DFT results

Task: estimate the r2SCAN meta-GGA result for KCoAu3(CN)6 (space group P312).
Answer: electric field gradient V_zz at C -5.87 ×10²¹ V/m²

Task: estimate the r2SCAN+rVV10 result for C2/m NbTe2(20-1) on Fd-3m Si(111) (remark: this method failed a lab check: work of separation).
Answer: work per unit area to separate the interface into two free surfaces 1.23 J m⁻²

Q: What does r2SCAN meta-GGA give for lanthanum copper germanide (La3CuGe3) (space group Imm2)?
A: The electric field gradient V_zz at Cu is 5.57 ×10²¹ V/m², the EFG asymmetry (Cu) is 0.49, the absolute value of the nuclear quadrupole coupling constant of copper is 29.7 MHz and the highest-frequency Cu NQR line is 15.4 MHz.

Q: What does r2SCAN meta-GGA give for hafnium titanium gold nitride (Hf2TiAuN) (space group P4/mmm)?
A: The electric field gradient V_zz at Hf is -26.3 ×10²¹ V/m², the EFG asymmetry (Hf) is 0.09, the absolute value of the nuclear quadrupole coupling constant of hafnium is 2145 MHz and the highest-frequency Hf NQR line is 459 MHz.

Task: estimate the r2SCAN with HSE06 band edges result for a niobium-on-cerium substitution (NbCe) in CeSiO4 (space group I4_1/amd) (at the allowed chemical potentials that minimize its formation energy) (remark: further charges may be stable).
Answer: charge-state +1 formation energy (E_F at the VB maximum) -1.76 eV and charge-state 0 formation energy (E_F at the VB maximum) 0.69 eV

Q: What does r2SCAN+rVV10 give for the Pt3Sn (111)–Si3N4 (10−10) (α-silicon nitride type) interface (remark: this method failed its lab check)?
A: The reversible work per unit area to separate the interface into two free surfaces is 2.16 J m⁻² and the work of adhesion (capped at twice the metal surface energy) is 2.16 J m⁻².

Task: estimate the r2SCAN + SOC result for the Ti-Mn-Cu-In compound TiMnCu4In2 (space group P4/mmm).
Answer: magnetic anisotropy constant K -0.029 MJ/m³ and magneto-crystalline anisotropy energy E_MCA -0.021 meV per magnetic atom

Task: estimate the r2SCAN with HSE06's shift result for amorphous Sb33Se45Te22.
Answer: calculated E_g (Tauc) 1.202 eV and index of refraction (n) for 1550 nm light 3.419

Task: estimate the HSE06 + SOC result for electrons in Ti3Pt4Sb4 (space group I-42m).
Answer: highest power factor normalised by the relaxation time at room temperature 11 ×10¹⁰ W/(m K² s), highest power factor normalised by the relaxation time at 600 K 31 ×10¹⁰ W/(m K² s) and highest power factor normalised by the relaxation time at 900 K 43 ×10¹⁰ W/(m K² s)

Task: estimate the r2SCAN meta-GGA result for the 193Ir Mössbauer parameters of Ca-Rh-Ir-Al compound CaRhIr2Al4 (space group R-3m).
Answer: Mössbauer quadrupole splitting of iridium 0.18 mm/s, electric field gradient V_zz at Ir 1.19 ×10²¹ V/m² and EFG asymmetry (Ir) 0.00

Q: What does r2SCAN + SOC give for electrons in Zr3Al4C6 (space group R-3m) (remark: The undoped crystal's own electrons and holes change the coefficient by 10 μV/K or more up to 10²¹ per cm³ at 300 K, up to 10²¹ at 600 K and up to 10²¹ at 900 K, and the second set's often at heavier doping and lower temperature too. Those values, of which some even have their sign reversed, hang on the overlap, and on giving electrons and holes the same relaxation time. r2SCAN can close a real gap. HSE06 gives these bands no gap)?
A: The Seebeck coefficient S at T = 600 K and doping concentration 1e+18 cm⁻³ is 4 uV/K and the Seebeck coefficient S at T = 600 K and doping concentration 1e+19 cm⁻³ is 4 uV/K.

Q: What does r2SCAN + SOC give for CaMnGe2O7 (space group C2)?
A: The magnetic anisotropy constant K is 0.016 MJ/m³ and the magneto-crystalline anisotropy energy E_MCA is 0.013 meV per magnetic atom.